Calculated properties

Formula	Space group	Case	Theory	Computed band gap [eV]
orthorhombic NiCs$_2$Po$_2$	Immm	-	HSE12	1.4
tetragonal InBN$_2$	I-42d	(110) slab, film thickness 6.3 Å	hybrid DFT (HSE06)	1.7
Na3Ba2SrAsSb2	Amm2	-	hybrid DFT (HSE06)	1.4
Co6Al5Ga3	Pm	-	DFT-PBEsol	0.0
orthorhombic Ga$_7$CdMg	Imm2	-	hybrid DFT (HSE06)	0.0
Sc3Zn2Ga	P4/mmm	(110) surface, 9.3 Å film	HSEsol	0.0
AgCoZr4(101) surface	#124	4.1 Å film	r2SCAN+rVV10	0.0
V3Cr5	P4/mmm	(110) surface, 8.1 Å film	DFT (r2SCAN)	0.0
hexagonal PdCeSb	P6$_3$/mmc	-	DFT-PBEsol	0.0
tetragonal VTaO$_5$	P4/n	(100) slab, film thickness 6.8 Å	hybrid DFT (HSE06)	3.9
tetragonal CoRu$_3$WSi$_5$	P4mm	-	HISS	0.0
orthorhombic strontium orthogermanate (Sr$_2$GeO$_4$)	Fddd	(010) slab, film thickness 10.4 Å	DFT-PBEsol	2.8
triclinic NbHfSeSTe$_2$	P1	-	r2SCAN+D3(BJ)	0.0
monoclinic InRbBr$_2$	C2/c	-	evGW0@r2SCAN	3.9
RuW$_4$Ta$_5$	-	film with its surfaces parallel to the (110) planes, film thickness ~9 Å	vdW-DF2	0.0
rhombohedral TiCrSiN	R3m	(11-20) slab, film thickness 4.3 Å	DFT (r2SCAN)	0.0
rhombohedral Pb$_2$STe	R3m	(11-20) slab, film thickness 6.4 Å	HISS	1.9
ScRbO$_2$	-	film with its surfaces parallel to the (110) planes, ≈10-Å-thick layer with the outermost Rb substituted by K, indices in the ordered crystal's lattice basis	DFT (r2SCAN)	3.3
monoclinic ZrHf$_4$S$_{10}$	C2/m	-	optB86b-vdW	1.1
rhombohedral FeCuSb	R3m	-	DFT (r2SCAN)	0.0
tetragonal MoTi$_4$N$_4$	I4/m	(101) slab, film thickness 10.7 Å	hybrid DFT (HSE06)	0.0
tetragonal MoTi$_4$	I4/m	(100) slab, film thickness 10.7 Å	HISS	0.0
monoclinic TaCu$_2$LiSeS$_3$	Cm	-	evGW@r2SCAN	3.3
orthorhombic copper(III) oxide (Cu$_2$O$_3$)	Fdd2	-	hybrid DFT (HSE06)	1.5